{"formula": "Co3Ga", "sg": "Fm-3m", "xc": "PET-OMat-S (machine-learned potential)", "heat of formation [eV per atom]": -0.09}
{"formula": "GeNiPt5Si2", "sg": "No. 119", "xc": "r2SCAN", "heat of formation [eV per atom]": -0.60}
{"formula": "Ti9Al3CN2", "sg": "P-3m1", "xc": "PBEsol", "heat of formation [eV per atom]": -0.91}
{"formula": "CdPb2S5Sn2", "sg": "No. 166", "xc": "PET-OMAD-S (machine-learned potential)", "heat of formation [eV per atom]": -0.51}